compound	system	method	remark	stiffness coefficient C44 [GPa]	stiffness coefficient C55 [GPa]	stiffness coefficient C66 [GPa]
polar o-HfO2 co-doped on the cation sublattice with Ca (6.25%) and W (6.25%)	zero stress, single Hf28Ca2W2O64 SQS, single domain, axis 1 ∥ long axis, axis 3 ∥ P (fluorite reference)	DFT (LDA)	not checked against measurements	90	93	132
polar Pca2₁ HfO2 with cation-site Gd and anion-site F fractions of 12.5% and 6.25% respectively	zero stress, single Hf28Gd4O60F4 SQS, single domain, axis 1 ∥ long axis, axis 3 ∥ P (fluorite reference)	DFT (LDA)	not checked against measurements	85	90	124
polar o-HfO2 co-doped on the cation sublattice with Sc (6.25%) and Mo (3.12%)	zero stress, single Hf29Sc2MoO64 SQS, single domain, axis 1 ∥ long axis, axis 3 ∥ P (fluorite reference)	DFT (r2SCAN)	not checked against measurements	93	86	129
ferroelectric orthorhombic HfO2 (space group Pca21) with 1.56% of the anion sites occupied by Se	fully relaxed (zero stress), Hf32O63Se supercell, single ferroelectric domain, Voigt axes 1 ∥ long lattice vector and 3 ∥ P counted from fluorite	r2SCAN+rVV10	not checked against measurements	92	96	135
polar orthorhombic (Pca21) Hf0.5Zr0.5O2 with Y on 6.25% of the cation sites and W on 3.12% of the cation sites	stress-free, one quasi-random Zr15Hf14Y2WO64 cell, single domain, axis 1 the long one and 3 along the polarization as counted from fluorite	r2SCAN+rVV10	not checked against measurements	90	89	127
polar o-Hf0.5Zr0.5O2 co-doped on the cation sublattice with Ba (3.12%) and Ta (6.25%)	zero stress, single Zr15Hf14Ta2BaO64 SQS, single domain, axis 1 ∥ long axis, axis 3 ∥ P (fluorite reference)	hybrid DFT (HSE06)	not checked against measurements	88	80	119
vacancy-compensated Y-doped Pca2₁ HfO2, Y on 12.5% of cation sites and vacancies on 3.12% of O sites	(001) layer strained biaxially by -2%, random alloy modelled by a single Hf28Y4O62 SQS, no domain walls, long axis as 1 and polarization direction as 3, fluorite taken as the nonpolar reference	r2SCAN+rVV10	not checked against measurements	81	76	117